Au [Fm-3m], cleavage through a sheet of In on Au sites in the (111) plane, 3.39 In per nm² or 1 per 4 primitive cells of the plane, neutral cell, cut between atomic planes 2.38 Å apart; RPBE on rescaled r2SCAN geometries (remark: the same calculation in r2SCAN missed its lab check); change in relaxed work of separation per In atom (bulk-to-surface segregation energy, negative if embrittling): -0.47 eV; relative change in relaxed W_sep vs. the pure crystal: -22.7 %